Simulation summary

| crystal | space group | case | theory | remark | surface energy [J/m2] | observed |
|---|---|---|---|---|---|---|
| KAl2GeAs | P3m1 | (01-12) surface | r2SCAN+rVV10 | - | 0.61 | - |
| cubic Bi2Ta3Te5 (110) | I-43m | - | r2SCAN+rVV10 | may be polar | 0.94 | - |
| trigonal NaLu6Sn2N9 (2-1-12) | P-31m | - | r2SCAN+rVV10 | - | 1.36 | - |
| Sb4TeS5 | Pmn21 | (021) surface | r2SCAN+D4 | - | 0.21 | - |
| tetragonal Mg2SnGeSb4 (132) | I-4 | - | r2SCAN meta-GGA | may be polar | 0.59 | - |
| orthorhombic yttrium tungstate (100) | - | - | r2SCAN meta-GGA | - | 0.40 | - |
| fluorite titanium dioxide (311) | Fm-3m | - | r2SCAN meta-GGA | perhaps lowered by a distortion | 0.71 | TiO2 (rutile, P42/mnm): mean surface energy = 2.2 J/m² (surface enthalpy) |
| cubic DyGa2Sn14 (111) | F-43m | - | r2SCAN meta-GGA | - | 0.57 | - |
| Sr6Mg23In | Fm-3m | (210) surface | r2SCAN meta-GGA | perhaps lowered by a distortion | 0.66 | - |
| tetragonal ZnGa2SnN4 (100) | I-4 | - | r2SCAN meta-GGA | - | 1.85 | - |
| monoclinic AlNbO3 (100) | C2/m | - | r2SCAN meta-GGA | - | 1.39 | - |
| tetragonal LiLuMo2O8 (110) | I-4 | - | r2SCAN meta-GGA | - | 0.77 | - |
| monoclinic Cu(CO)(N2)(BF4) | Cm | (311) facet | r2SCAN+U+rVV10 | - | 0.10 | - |
| Bi2SF4 | R3m | (11-20) surface | r2SCAN+rVV10 | - | 0.57 | - |
| cubic Y6Al2N (110) | Fm-3m | - | r2SCAN meta-GGA | perhaps lowered by a distortion | 1.20 | - |
| monoclinic Cd4SbP3 (111) | P21 | - | r2SCAN+rVV10 | - | 0.65 | - |